First-principles data

Within PBEsol, 2H-carborundum (space group P63mc, #186) (+2.4% strain applied along the [1-100] axis) is found to have a lattice constant a of 3.130 Å, a lattice constant c of 5.040 Å, a density of 3.160 g/cm³, a mean distance to the nearest neighbour of 1.893 Å, a shortest distance from C to its first shell of neighbours of 1.893 Å and a longest distance from C to its first shell of neighbours of 1.910 Å. In experiments on unstrained SiC (2H (wurtzite), P63mc), a = 3.08, c = 5.05 Å. In experiments on unstrained SiC (2H wurtzite, P63mc), the density is 3.2 g/cm³ (single crystal, X-ray density, X-ray diffraction).

Within LDA, cubic CuGa5Se8 (space group F-43m, #216) (using the CuAl5Se8 cell parameters) is found to have a calculated band gap of 0.00 eV.

Within r2SCAN, TiTaC2 (space group Pmmn) is found to have a lattice constant a of 3.113 Å, a lattice constant b of 4.406 Å, a lattice constant c of 6.212 Å, a density of 9.856 g/cm³, a mean distance to the nearest neighbour of 2.185 Å and a shortest distance from Ta to its first shell of neighbours of 2.190 Å.

rhombohedral Au4InBi (space group R3, #146) (-1.5% strain applied along the [0001] axis) was studied in LDA (VWN), where its calculated band gap equals 0.00 eV.